HfO2 + 6.25 at.% Pr (cation basis), orthorhombic Pbca, antipolar, with 1.56% of O sites empty to balance the dopant charge, cell and ions relaxed to zero stress, single Hf30Pr2O63 SQS cell
functional: r²SCAN+rVV10
remark: not checked against measurements
E − E_Pca2_1: -12.0 meV per formula unit